Simulation summary

r2SCAN meta-GGA predicts that MgGaRhO4 (P4122) has a max. phonon frequency of 688 cm⁻¹, an ωLO,max at Γ of 688 cm⁻¹, a ⟨ωph⟩ of 398 cm⁻¹, a Debye characteristic temperature from the first moment of the phonon spectrum of 763 K, a largest frequency gap in the phonon band structure of 12 cm⁻¹ and an E_ZPE of 74.0 meV per atom.

r2SCAN meta-GGA gives SrAl2Si2O8 (P-3c1, No. 165) a max. phonon frequency of 1270 cm⁻¹, a ⟨ωph⟩ of 493 cm⁻¹, a Debye characteristic temperature from the first moment of the phonon spectrum of 945 K, a largest frequency gap in the phonon band structure of 100 cm⁻¹, an E_ZPE of 91.6 meV per atom and a cv at 298 K of 0.640 J g⁻¹ K⁻¹.

r2SCAN meta-GGA gives SrMgGe (Pnma, No. 62) a max. phonon frequency of 263 cm⁻¹, an ωLO,max at Γ of 258 cm⁻¹, a ⟨ωph⟩ of 148 cm⁻¹, a Debye characteristic temperature from the first moment of the phonon spectrum of 284 K, a largest frequency gap in the phonon band structure of 21 cm⁻¹ and an E_ZPE of 27.5 meV per atom.

r2SCAN meta-GGA gives Y2CS (R-3m) (remark: may be too low, without LO-TO splitting) a max. phonon frequency of 545 cm⁻¹.

r²SCAN+rVV10 gives TaSe3 (P2_1/m, No. 11) a max. phonon frequency of 292 cm⁻¹, a ⟨ωph⟩ of 161 cm⁻¹, a Debye characteristic temperature from the first moment of the phonon spectrum of 308 K, a largest frequency gap in the phonon band structure of 0 cm⁻¹, an E_ZPE of 29.9 meV per atom and a cv at 298 K of 0.226 J g⁻¹ K⁻¹.

r²SCAN+rVV10 gives RbCuCl3 (C2/c, No. 15) a max. phonon frequency of 304 cm⁻¹, an ωLO,max at Γ of 304 cm⁻¹, a ⟨ωph⟩ of 140 cm⁻¹, a Debye characteristic temperature from the first moment of the phonon spectrum of 268 K, a largest frequency gap in the phonon band structure of 35 cm⁻¹ and an E_ZPE of 26.0 meV per atom.

r2SCAN meta-GGA predicts that Ca(HSeO3)2·H2O (P-1, No. 2) has a max. phonon frequency of 3493 cm⁻¹, an ωLO,max at Γ of 3493 cm⁻¹, a ⟨ωph⟩ of 725 cm⁻¹, a Debye characteristic temperature from the first moment of the phonon spectrum of 1392 K, a largest frequency gap in the phonon band structure of 751 cm⁻¹ and an E_ZPE of 134.9 meV per atom.

r²SCAN+rVV10 predicts that ZrSn2Se4 (Pbam, No. 55) has a max. phonon frequency of 237 cm⁻¹, an ωLO,max at Γ of 237 cm⁻¹, a ⟨ωph⟩ of 123 cm⁻¹, a Debye characteristic temperature from the first moment of the phonon spectrum of 235 K, a largest frequency gap in the phonon band structure of 0 cm⁻¹ and an E_ZPE of 22.8 meV per atom.

r²SCAN+rVV10 gives ZnSnAs2 (P-4m2) (remark: may be too low, without LO-TO splitting) a max. phonon frequency of 253 cm⁻¹.

r²SCAN+U predicts that Mg2NiO3 (Immm, No. 71) has a max. phonon frequency of 670 cm⁻¹, an ωLO,max at Γ of 664 cm⁻¹, a ⟨ωph⟩ of 377 cm⁻¹, a Debye characteristic temperature from the first moment of the phonon spectrum of 723 K, a largest frequency gap in the phonon band structure of 0 cm⁻¹ and an E_ZPE of 70.1 meV per atom.

r²SCAN+rVV10 predicts that CdTe (P6_422, No. 181) has a max. phonon frequency of 172 cm⁻¹, an ωLO,max at Γ of 168 cm⁻¹, a ⟨ωph⟩ of 96 cm⁻¹, a Debye characteristic temperature from the first moment of the phonon spectrum of 184 K, a largest frequency gap in the phonon band structure of 0 cm⁻¹ and an E_ZPE of 17.8 meV per atom. In experiments on CdTe (sphalerite, F-43m), the Debye temperature is 163 K (0 K). In experiments on CdTe (zincblende, F-43m), the zone-centre LO phonon is 170 cm⁻¹ (300 K).

r2SCAN meta-GGA gives hexagonal perovskite Ba3ErRu2O9 a max. phonon frequency of 797 cm⁻¹, a ⟨ωph⟩ of 295 cm⁻¹, a Debye characteristic temperature from the first moment of the phonon spectrum of 566 K, a largest frequency gap in the phonon band structure of 56 cm⁻¹, an E_ZPE of 54.9 meV per atom and a cv at 298 K of 0.331 J g⁻¹ K⁻¹.